DFT results

crystal  system  method  remark  result
a-Ta2O5 with an OH site density of 4.7 sites/nm²  reaction Ru(tmm)(CO)3 → Ru(tmm)(CO)2* + CO (Ru(tmm)(CO)3 = tricarbonyl(trimethylenemethane)ruthenium), 1.27 nm² supercell  r2SCAN+rVV10  one patch of a glass that a learned potential made; the slab has a lower form  QTAIM charge of the reacting O atom at the transition state -1.23 e; QTAIM charge of the reacting Ru atom at the transition state 0.92 e; QTAIM charge of the reacting C atom at the transition state 1.15 e
OH-functionalized amorphous SiO2 at 4.1 OH/nm²  etch step (*O)3SiF + CH2F2(g) → (*O)2SiF2 + *OCH2F (CH2F2 breaking the Si-O back bond), 1.45 nm² slab cell, reaction at the Si with starting bonds of 1.58 Å to F and 1.60, 1.61 and 1.63 Å to O, of which the 1.63 Å one is cleaved  r2SCAN+rVV10  one patch of a glass that a learned potential made; one site of one small amorphous model; the reference surface relaxed to a lower form; the surface is metastable, as it has a lower form; charges from the smooth valence density  AIM atomic charge of the reacting O at the TS geometry -1.53 e; AIM atomic charge of the reacting Si at the TS geometry 3.28 e; AIM atomic charge of the reacting C at the TS geometry 0.82 e; AIM atomic charge of the reacting F at the TS geometry -0.82 e